Calculated properties

## (112̄0) GdTlSe₂ surface (R3̄m), 4.1 Å film
DFT-r2SCAN results
ionization energy: 5.4 eV

## (101̄0) GdPt₂In surface (P6₃/mmc), 7.9 Å film
DFT-PBEsol results
density of states within about 0.2 eV of the Fermi level: 0.665 states/eV per atom
spin polarisation near the Fermi level: -21.43 %
largest spin moment on one atom: 6.963 μB